Simulation summary

Crystal; Symmetry; Theory; Result
HfPdAg; P4/nmm, #129; DFT (r2SCAN); "⟨q_Bader⟩(Hf) 1.74 e; ⟨q_Bader⟩(Pd) -1.07 e; ⟨q_Bader⟩(Ag) -0.66 e"
Sc4Pt2CuAu; R-3m, #166; DFT (r2SCAN); "⟨q_Bader⟩(Sc) 1.64 e; ⟨q_Bader⟩(Pt) -2.06 e; ⟨q_Bader⟩(Cu) -0.91 e; ⟨q_Bader⟩(Au) -1.54 e"